r2SCAN+rVV10 gives a free-standing (11-20) film of 8 cation layers cut from hexagonal (P-3m1) La2O3 (indexed on a 3.9 × 3.9 × 6.1 Å cell, with 4 H2O taken up on each face per 41 Å² cell) (remark: not checked against measurements; some molecules are loosely bound and turn easily; sensitive to the arrangement of H) an average bond length d of OH with 3 cation neighbors on the higher-vacuum-level side of 2.52 Å, an average Bader charge of OH bridging 3 cations on the termination with the higher vacuum level of -0.74 e, an average bond length d of OH with 4 cation neighbors on the higher-vacuum-level side of 2.64 Å, an average Bader charge of OH bridging 4 cations on the termination with the higher vacuum level of -0.77 e, a mean Bader charge of H2O bound to no cations (at the face with the higher vacuum level) of -0.03 e and an average bond length d of H₂O with 1 cation neighbor on the higher-vacuum-level side of 2.52 Å.
r2SCAN+rVV10 predicts that a slab model of the tetragonal Hf₀.₅Zr₀.₅O₂ (100) surface (P42/nmc, free-standing, 8 cation layers) (hkl relative to a 3.6 Å × 3.6 Å × 5.2 Å cell, alternating Hf and Zr cation planes, each surface covered with 3 HF per 37 Å² cell) (remark: not checked against measurements; it may have no barrier to the lower form; sensitive to the arrangement of H; only metastable) has an average bond length d of OH with 3 cation neighbors on the higher-vacuum-level side of 2.29 Å, an average Bader charge of OH bridging 3 cations on the termination with the higher vacuum level of -0.68 e, an average bond length d of H₂O with 1 cation neighbor on the higher-vacuum-level side of 2.31 Å and a mean net charge per H₂O from Bader analysis (bound to 1 cation, higher-vacuum-level face) of 0.05 e.